Calculated properties

low-density a-InGaZnO4 model with ρ = 5.24 g·cm⁻³, Zn atom (bonded to 4 O; 3.40 Å from the defect) at interstitial H (charge -1; as H on metal; nearest metals Zn at 1.6 Å, Zn at 1.7 Å, In at 3.3 Å, Zn at 3.4 Å and Zn at 3.4 Å) by LAK on r2SCAN geometries (remark: such values missed their lab check; a learned potential made the glass; usually not the lowest form at this charge) => ⁶⁷Zn NMR quadrupolar coupling parameter C_Q -16.5 MHz
amorphous In-Ga-Zn oxide (In:Ga:Zn = 5:1:6), Zn atom (with a share of the trapped electrons; neighbours O at 1.93, 2.08 and 2.13 Å; nearest metal Zn at 2.46 Å; 1.64 Å from the defect) at an O vacancy holding one H (charge -1; as H on metal; the missing O was bonded to 1 In and 3 Zn; nearest metals Zn at 1.6 Å, Zn at 1.8 Å, In at 2.0 Å, Zn at 2.2 Å and Zn at 3.1 Å) by r²SCAN (remark: such values missed their lab check; a learned potential made the glass; it may ionize in a larger cell; metals trap two of the electrons, and in HSE06 such forms are almost never as stable as charge +1) => ⁶⁷Zn NMR quadrupolar coupling parameter C_Q -17.0 MHz, η (EFG) 0.79
amorphous oxide of In and Zn in the atomic ratio 1:3, Zn atom (bonded to 4 O; 3.48 Å from the defect) at interstitial H (charge -1; as H on metal; nearest metals Zn at 1.7 Å, Zn at 1.7 Å, Zn at 2.6 Å, Zn at 2.6 Å and Zn at 2.7 Å) by r²SCAN (remark: such values missed their lab check; a learned potential made the glass; usually not the lowest form at this charge) => ⁶⁷Zn NMR quadrupolar coupling parameter C_Q 16.2 MHz, η (EFG) 0.46
amorphous oxide of In and Zn in the atomic ratio 1:5, Zn atom (bonded to 5 O at 1.99 to 2.21 Å), quenched sample no. 1, free of defects by HSE06 on r2SCAN geometries (remark: such values missed their lab check; a learned potential made the glass; the sign means little, as η is near 1) => ⁶⁷Zn NMR quadrupolar coupling parameter C_Q -11.9 MHz
a-In–Ga–Zn–O with cation ratio In:Ga:Zn = 2:1:3, Zn atom (bonded to 4 O; 2.92 Å from the defect) at an O vacancy holding two H (charge +2; as one H on metal and a hydroxyl; the missing O was bonded to 1 In and 3 Zn; nearest metals Zn at 1.7 Å, Zn at 2.2 Å, Zn at 2.2 Å, In at 2.5 Å and Zn at 3.0 Å) by LAK on r2SCAN geometries (remark: such values missed their lab check; a learned potential made the glass) => ⁶⁷Zn NMR quadrupolar coupling parameter C_Q -18.1 MHz
a-In–Ga–Zn–O with cation ratio In:Ga:Zn = 2:1:1, Zn atom (bonded to 4 O; 3.67 Å from the defect) at an O vacancy holding two H (charge 0; as two H on metals; the missing O was bonded to 1 In, 1 Ga and 1 Zn; nearest metals Zn at 1.5 Å, Ga at 2.0 Å, In at 2.2 Å, Ga at 2.8 Å and Zn at 3.7 Å) by LAK on r2SCAN geometries (remark: such values missed their lab check; a learned potential made the glass) => ⁶⁷Zn NMR quadrupolar coupling parameter C_Q 25.7 MHz
amorphous oxide of Ga and Zn in the atomic ratio 1:5, Zn atom (bonded to 4 O at 1.91 to 2.05 Å), quenched sample no. 1, free of defects by LAK on r2SCAN geometries (remark: such values missed their lab check; a learned potential made the glass; the sign means little, as η is near 1) => ⁶⁷Zn NMR quadrupolar coupling parameter C_Q 23.1 MHz
a-In–Ga–Zn–O with cation ratio In:Ga:Zn = 3:1:1, Zn atom (bonded to 4 O; 2.38 Å from the defect) at interstitial H (charge +1; as a hydroxyl; nearest metals Zn at 2.4 Å, Zn at 2.4 Å, In at 2.6 Å, Zn at 2.8 Å and Zn at 2.9 Å) by LAK on r2SCAN geometries (remark: such values missed their lab check; a learned potential made the glass) => ⁶⁷Zn NMR quadrupolar coupling parameter C_Q 23.2 MHz
a-In–Ga–Zn–O with cation ratio In:Ga:Zn = 1:3:6, Zn atom (bonded to 3 O and 1 H; to 4 O without the defect; 1.69 Å from the defect) at interstitial H (charge -1; as H on metal; nearest metals Zn at 1.6 Å, Zn at 1.7 Å, Ga at 2.3 Å, Zn at 2.9 Å and Zn at 3.0 Å) by LAK on r2SCAN geometries (remark: such values missed their lab check; a learned potential made the glass; usually not the lowest form at this charge; the sign means little, as η is near 1) => ⁶⁷Zn NMR quadrupolar coupling parameter C_Q 18.8 MHz
amorphous In-Ga-Zn oxide (In:Ga:Zn = 1:1:2), Zn atom (bonded to 4 O at 1.85 to 2.06 Å), defect-free, quenched sample 2 by r2SCAN with semicore states (remark: such values missed their lab check; a learned potential made the glass; the sign means little, as η is near 1) => ⁶⁷Zn NMR quadrupolar coupling parameter C_Q -24.4 MHz
amorphous oxide of Ga and Zn in the atomic ratio 1:2, Zn atom (bonded to 4 O; 3.42 Å from the defect) at an O vacancy holding two H (charge +2; as one H on metal and a hydroxyl; the missing O was bonded to 2 Ga and 1 Zn; nearest metals Ga at 1.8 Å, Ga at 1.9 Å, Zn at 2.3 Å, Zn at 2.7 Å and Zn at 3.6 Å) by r²SCAN (remark: such values missed their lab check; a learned potential made the glass) => ⁶⁷Zn NMR quadrupolar coupling parameter C_Q -17.5 MHz, η (EFG) 0.42
amorphous oxide of In and Zn in the atomic ratio 1:1, Zn atom (bonded to 4 O; 2.42 Å from the defect) at interstitial H (charge -1; as H on metal; nearest metals Zn at 1.6 Å, In at 1.9 Å, Zn at 2.4 Å, Zn at 2.7 Å and In at 2.8 Å) by r²SCAN (remark: such values missed their lab check; a learned potential made the glass; usually not the lowest form at this charge) => ⁶⁷Zn NMR quadrupolar coupling parameter C_Q 26.8 MHz, η (EFG) 0.64